Calculated properties

r2SCAN run on CsIr2Si2(001) surface [I4/mmm], slab: large finished: r2SCAN-calculated adsorption energy E_ads for CO = -0.48 eV
r2SCAN run on AuCa2Ni(001) surface [Amm2] finished: r2SCAN-calculated adsorption energy E_ads for CO = -2.13 eV
r2SCAN run on F5MgY(010) surface [C2/c] finished: r2SCAN-calculated adsorption energy E_ads for CO = -0.31 eV
r2SCAN run on Pb2Pd2RuZr2(001) surface [I4/mmm], slab: large finished: r2SCAN-calculated adsorption energy E_ads for CO = -0.05 eV
r2SCAN run on Cu6Ga2S3ScSi28Zr17(001) surface [Amm2], slab: large finished: r2SCAN-calculated adsorption energy E_ads for CO = -0.53 eV
r2SCAN run on La3Ga2Se7 [P21], slab: large finished: r2SCAN-calculated adsorption energy E_ads for CO = -0.49 eV
r2SCAN run on AsLaOPd(102) surface [P4/nmm], slab: large finished: r2SCAN-calculated adsorption energy E_ads for CO = -0.56 eV